| formula | space group | method | result |
|---|---|---|---|
| Mg8In2Sb | C2/m | r2SCAN meta-GGA | interband ε2 (0.5 eV) 143; interband ε2 (0.75 eV) 86; interband ε2 (1 eV) 60; interband ε2 (1.25 eV) 40; interband ε2 (1.5 eV) 32; interband ε2 (2 eV) 20 |
| CaPt₂In₂ | P2₁/m | r2SCAN meta-GGA | resistivity times mean free path along worst axis 39.4 ×10⁻¹⁶ Ω m² |